[DFT (r2SCAN)] calcium pyroniobate (Ca2Nb2O7) in Fd-3m, Si substituting for O (SiO) (next to 4 Ca), 1 out of 28 (remark: doubtful: the moment doesn't fit the electron count, so bands are partly filled on this k-mesh): total spin magnetic moment of the cell = 2.222 μB, maximum site-projected spin moment = 0.605 μB
[DFT (PBEsol)] Ag2GeMnS4 in I-4, As substituting for S (AsS), 1 out of 16: total spin magnetic moment of the cell = 1 μB, maximum site-projected spin moment = 3.973 μB
[BLYP] 6H-Ba3O9SrTa2, Cl substituting for O (ClO) (5-fold site), 1 out of 18 (remark: doubtful): total spin magnetic moment of the cell = 0.001 μB, maximum site-projected spin moment = 0.000 μB
[DFT (PBEsol)] Cr3GaMn2S8 in R-3m, neutral Cr on the S site (CrS) (next to 2 Cr, 1 Ga and 1 Mn), 28-atom simulation cell: total spin magnetic moment of the cell = 0.000 μB, maximum site-projected spin moment = 3.954 μB